La2NiC (Cmcm) | LDA | crystal density: 7.21 g cm⁻³ | N(E_F): 0.18 per eV per atom
Hf3Hg2N2 (R-3m), compare: mixture | RPBE | RPBE equilibrium volume: 16.54 Å^3/atom | RPBE formation energy: -0.757 eV atom⁻¹
Yb2NiZnSn2 (Pmc21) | r²SCAN | G-modulus: 41 GPa | Young's modulus: 103 GPa
perovskite NGO | r²SCAN | crystal density: 7.52 g cm⁻³ | energy above the convex hull of competing phases: -1 meV atom⁻¹; vs experiment: density = 7.561 g/cm³ (perovskite, from unit-cell volume)
orthorhombic BeSiN2 (Pna21) | HSE06 | calculated bandgap energy: 6.51 eV
MoOsB4 (P-6m2) | r²SCAN | atomic volume: 9.2 Å^3/atom
Sc4Hf7N12 (001) (C2/m), slab: large | r²SCAN | r²SCAN adsorption energy of H: 0.01 eV
OsAs2Se (P1) | r²SCAN | magnetic moment per atom: 0.00 Bohr magnetons per atom
FeGaAlSe4 (P3m1) | r²SCAN | maximum magnetic moment on an individual atom: 3.41 μ_B | saturation magnetization: 0.00 T | energy by which FM order is favored over the best competing order: -40 meV per magnetic atom
Sc4InN5 (R-3m) | r²SCAN+rVV10 | G-modulus: 147 GPa | Young's modulus: 359 GPa
Ba7Ge2S6 (Imm2) | r²SCANh | atomic volume: 33.2 Å^3/atom
Ti3B8O6N8 (P-1) | HSE06 | calculated bandgap energy: 3.64 eV
K3Sr16Sm5Sb2S22 (Cm) | r²SCAN+rVV10 (remark: 4f moments left out) | magnetic moment per atom: 0.00 Bohr magnetons per atom
RhPtGe2 (Pmn21) | revTPSS | atomic volume: 15.4 Å^3/atom
Nb4Rh17Te4 (Amm2) | r²SCAN | atomic volume: 17.2 Å^3/atom
Zn2SnGeAs4 (I-4) | r²SCAN | incompressibility: 66 GPa
BaTb2O4 (P21/m), spin-restricted | r²SCAN | atomic volume: 15.9 Å^3/atom
Cu2ZrO4 (I41/a) | r²SCAN+U | maximum magnetic moment on an individual atom: 0.64 μ_B | saturation magnetization: 0.00 T | energy by which FM order is favored over the best competing order: -2 meV per magnetic atom
Ti3Ge2N4 (P-3m1) | r²SCAN | crystal density: 4.78 g cm⁻³ | energy above the convex hull of competing phases: 299 meV atom⁻¹ | E_coh: 5.60 eV atom⁻¹ | N(E_F): 0.29 per eV per atom
RbNdS2 (R-3m) | r²SCAN | formation enthalpy: -2.12 eV atom⁻¹
Ta5N6 (P63/mcm), rich: N | r²SCAN | surface energy of the most stable facet and termination in the N-rich limit: 1.92 J/m²
AcTeBr (Pnma) | r²SCAN | crystal density: 5.94 g cm⁻³ | energy above the convex hull of competing phases: 55 meV atom⁻¹ | E_coh: 4.47 eV atom⁻¹
NdMo6O2S6 (11-20) (R-3) | r²SCAN (remark: on (11−20), next to Mo and S) | ΔE‡_diss from H2(g) (r²SCAN): 0.43 eV | energy barrier for H2 dissociation from the molecularly adsorbed state (r²SCAN): 0.76 eV | H2 dissociation TS energy (r2SCAN): 0.43 eV | r2SCAN energy of H2 fragments coadsorbed on neighboring sites: 0.39 eV
Hf6O11S (P21/c) | r²SCAN | atomic volume: 11.9 Å^3/atom
RbAl6O2N5 (P-4m2) | r²SCAN+rVV10 | formation enthalpy: -1.93 eV atom⁻¹
NaNi2CoO6 (Cm) | r²SCAN+U+rVV10 | formation enthalpy: -1.09 eV atom⁻¹
Hf2Pt3In2 (I4/mmm) | r²SCAN | magnetic moment per atom: 0.00 Bohr magnetons per atom
Sr4ON (P2/m) | r²SCAN | G-modulus: 14 GPa | Young's modulus: 37 GPa
tetragonal double perovskite Sr2GaSbO6 | HSEsol | magnetic moment per atom: 0.00 Bohr magnetons per atom
AgIrO3 (P-1) | r²SCAN | maximum magnetic moment on an individual atom: 0.57 μ_B | saturation magnetization: 0.00 T | unsigned degree of spin polarisation at E_F: 0.00 % | energy by which FM order is favored over the best competing order: -14 meV per magnetic atom
Hf4Zr2TlPbB10 (P3m1) | r²SCAN | atomic volume: 12.4 Å^3/atom
SrLu2Se4 (Pnma) | the study of doping limits (r²SCAN+rVV10, against HSE06's band edges) | p-type pinning level E_pin − E_VBM: -0.53 eV | n-type doping limit below the conduction band minimum: -0.73 eV | larger of the n-type and p-type doping limits: -0.53 eV